Computed values

W2TaMn5O12 in #1 by r2SCAN+U (remark: the magnetic order is undecided) → magnetic moment per atom 0.10 μB/atom
Tl2Ge2S5(111) slab in #15 by r²SCAN → surface energy γ 0.16 J m⁻²
ReGa2FePr2Sr2O12 in #15 by r²SCAN (remark: 4f moments left out) → maximum local magnetic moment 3.82 μ_B, saturation magnetic polarisation J_s 0.00 T, energetic preference for ferromagnetism over the lowest-lying alternative ordering -94 meV per magnetic atom
Mo3RbSe3 in #176, start: HSE06 by GW (G₀W₀@HSE06) → calculated VBM–CBM gap 0.50 eV
Ni4Co2B in #13 by r²SCAN → ρ 8.68 g/cm^3, E_hull (compound itself excluded from the hull) 75 meV per atom, cohesive energy of the solid 4.97 eV per atom, DOS at the Fermi level 0.77 per eV per atom
FeMgAs in #129, double counting: fixed, kelvin: 600 by PBEsol+DMFT at 600 K with a fixed double counting, paramagnetic → paramagnetic DMFT band gap 0.0 eV, largest persistent on-site moment along one axis in the paramagnetic DMFT solution 2.30 μ_B, max. local √⟨m_z²⟩ (DMFT) 2.54 μ_B
WNbAlMgN4 in #57 by r²SCAN → formation enthalpy -1.21 eV per atom
AuFr(221) slab in #221 by r²SCAN → surface energy γ 0.21 J m⁻²
SnAlF7 in #152 by HSE → calculated VBM–CBM gap 7.18 eV
ZnAu2O4 in P2/m by the learned potential PET-MAD, at its own relaxed structure and not DFT's → MLIP-relaxed volume 13.89 Å³ per atom, ML-potential energy of formation for structures optimised with the same potential -0.517 eV per atom, ΔE_MLIP vs. competing phases (all phases MLIP-relaxed) 81 meV per atom
KBC2O6 in #122 by HSE → magnetic moment per atom 0.00 μB/atom
Be4NiO5 in Pmn21 by r2SCAN+U → V/N 7.5 Å³ per atom
InFeBiTe4 in #14 by r2SCAN+rVV10 → formation enthalpy -0.19 eV per atom
TcVO3 in #161 by r²SCAN → magnetic moment per atom 0.00 μB/atom
TiMg3Se5 in #11 by r2SCAN+rVV10 → V/N 21.2 Å³ per atom
Bi2Se3 in #167 by r2SCAN+D4 → G 11 GPa, Young's modulus E 30 GPa [expt.: Bi2Se3 (R-3m): Young's modulus = 110.2 GPa (Se-deficient, Bi-rich, c-axis-oriented film on InP(111), nanoindentation)]